Simulation summary

1. MoSi₂(110) surface step CH₃CH₂CH₂CH₃(a) → CH₃CH₂CH₂CH₂(a) + H(a) (tetragonal phase, Mo/Si-terminated): optB88-vdW//rev-vdW-DF2 (remark: the same calculation in rev-vdW-DF2 missed its lab check) energy barrier for the surface reaction from the adsorbed initial state 1.08 eV, transition-state level on the energy profile, with the gas-phase reactant as zero 0.45 eV
2. reaction Ti(CH3CH(CH2)CH3)CpCl2* → Ti(CH3C(CH2)CH3)CpCl2* + H* on Al-terminated Al3Ti(110): rev-vdW-DF2 (remark: this method missed its lab check; the barrier may be too low, as DFT didn't follow the whole path) energy barrier for the surface reaction from the adsorbed initial state 0.73 eV
3. CCHCHCHCC* → CCHCHCHC* + C* on Rh(111): optB88-vdW//rev-vdW-DF2 (remark: the same calculation in rev-vdW-DF2 missed its lab check) energy barrier for the surface reaction from the adsorbed initial state 0.92 eV
4. the reaction Ta((CH3)3CN)(N(CH3)2)(NH2)* → Ta((CH3)3CN)(NH2)* + N(CH3)2* on N-terminated ε-TaN(10-11): optB88-vdW//rev-vdW-DF2 (remark: the same calculation in rev-vdW-DF2 missed its lab check) energy barrier for the surface reaction from the adsorbed initial state 0.96 eV
5. cleavage of chlorine from surface-bound MoO₂Cl₂, with MoO₂Cl and Cl both staying adsorbed, on Mo₃Si(110) terminated by silicon: rev-vdW-DF2 (remark: this method missed its lab check; it probably has a faster way to split) energy barrier for the surface reaction from the adsorbed initial state 0.30 eV, transition-state level on the energy profile, with the gas-phase reactant as zero -2.67 eV
6. SiClI₂* → SiClI* + I* on C49 TiSi₂(021) (Si-terminated, a < c < b setting): rev-vdW-DF2 (remark: this method missed its lab check; the surface itself rearranges; an adsorbate has partly split; the barrier may be far too high, as the path may not begin at the reactant's lowest pose) energy barrier for the surface reaction from the adsorbed initial state 0.52 eV
7. the reaction CH3C(CH3)(O)N* → CH3C(CH3)O* + N* on Cu(111): r2SCAN+rVV10//rev-vdW-DF2 (remark: the same calculation in rev-vdW-DF2 missed its lab check) energy barrier for the surface reaction from the adsorbed initial state 0.84 eV
8. H-transfer step from adsorbed CHCHCHCHC to the Ru(0001) surface, CHCHCHCHC* → CCHCHCHC* + H*: r2SCAN+rVV10//rev-vdW-DF2 (remark: the same calculation in rev-vdW-DF2 missed its lab check) energy barrier for the surface reaction from the adsorbed initial state 0.15 eV